First-principles data

AM05 run on ScGaAl₂N₄ (Cm) finished: electron band mass = 0.29 mₑ
PBE run on Sc₂AlN₃ (P3̄m1) finished: electron band mass = 0.32 mₑ
GLLB-SC run on M'-YTaO₄ finished: electron band mass = 2.24 mₑ
PBEsol run on Ge₃Si₃N₈ (P6̄) finished: electron band mass = 0.36 mₑ
RPBE run on rock-salt NaBr (Fm-3m) finished: electron band mass = 0.35 mₑ
PBE+D3 run on Mg₄CaO₅ (Immm) finished: electron band mass = 0.35 mₑ
SCAN run on BaCO₃ (Pnma) finished: electron band mass = 0.57 mₑ
PBEsol run on InGa₂Al₃N₆ (Cm), under uniaxial strain of -0.5% in the [001] direction finished: electron band mass = 0.23 mₑ